Q: What does HSE06@PBE give for the (11-20) surface of SiGe (space group P3m1) (3.9 Å film, hydrogen-capped)?
A: The IP is 5.40 eV.

Q: What does DFT (LDA) give for a boron atom occupying a germanium lattice site (site 1 of 3) in ordered Ge1.5Si1.5N4 (space group Cc, No. 9) (site fraction 1/6) (remark: doubtful: it includes the strain energy of another functional's geometry)?
A: The substitutional energy is 0.58 eV.

Task: estimate the DFT-PBEsol result for the (010) surface plane of ordered Ta0.5Nb0.5 (space group Cmmm, No. 65) (4.6 Å thick).
Answer: DOS within ~0.2 eV of EF 1.362 states/eV per atom

Measurements on SnS2 (P-3m1) find an electron affinity of 4.16 eV (single crystal, 300 K, slight surface contamination, possible band bending, XPS and IPES).
Task: estimate the PBE+D3(BJ) result for a freestanding sheet of 2H-SnS2 (N = 2 layers).
Answer: electron affinity 5.23 eV

Task: estimate the DFT-PBEsol result for Cd5STe4 (space group Cm).
Answer: lattice parameter a 7.794 Å, unit cell dimension b 4.500 Å and cell length c 18.55 Å

Q: What does DFT-PBEsol give for the (110) surface plane of ordered LiCl0.5Br0.5 (space group P4/mmm, No. 123) (5.3 Å thick)?
A: The IP is 6.81 eV.

Q: What does rev-vdW-DF2 give for the (100) surface plane of Cu2GeTe3 (space group Imm2, No. 44) (4.3 Å thick) (remark: doubtful: it includes the strain energy of another functional's geometry)?
A: The surface energy per unit area is 0.39 J m-2.

Task: estimate the DFT (LDA) result for a (11-20)-oriented film of Ni (with a thickness of about 8 Å).
Answer: DOS within ~0.2 eV of EF 1.905 states/eV per atom, spin polarisation in the vicinity of the Fermi level -83.21 % and max. atomic spin moment ms 0.779 μ_B